Simulation summary

PET-MAD-S 1.6 (machine-learned potential) run on Sr2SbSnBi (P21/m) finished: formation energy from the elements = -0.76 eV atom⁻¹
PBEsol+D3(BJ) run on intermetallic CaMgZn2Al2 (P-3m1), on the lattice of BaMgZn2Al2 finished: electronic DOS in a window of about ±0.2 eV centered on the Fermi energy = 0.407 states/eV per atom
HSE03 run on CdSiF6 (R-3) finished: elastic tensor component C13 = 17.02 GPa, elastic tensor component C33 = 58.30 GPa, elastic tensor component C44 = 32.98 GPa, VRH Poisson's ratio = 0.101, longitudinal wave velocity of the polycrystalline aggregate = 3.429 km/s, S-wave velocity of the polycrystalline material = 2.285 km/s
BLYP run on lutetium scandium nitride LuSc3N4 (P4/mmm) finished: electronic DOS in a window of about ±0.2 eV centered on the Fermi energy = 0.032 states/eV per atom
HSE06 run on TaMoSi (P-62m) finished: formation energy from the elements = -0.63 eV atom⁻¹
BEEF-vdW run on Zr2TiC (P-6m2) finished: electronic DOS in a window of about ±0.2 eV centered on the Fermi energy = 0.662 states/eV per atom
PBEsol run on niobium ruthenium germanide NbRuGe (P-6m2) finished: formation energy from the elements = -0.43 eV atom⁻¹
r²SCAN+D3(BJ) run on scandium thallium telluride ScTlTe3 (Cmc2_1) finished: ρ = 6.298 g/cm^3, mean nearest-neighbour distance = 2.866 Å, lattice parameter along the a axis = 4.316 Å, cell length b = 21.69 Å, c lattice constant = 7.123 Å, average distance from the Tl site to its 4 nearest neighbors = 2.874 Å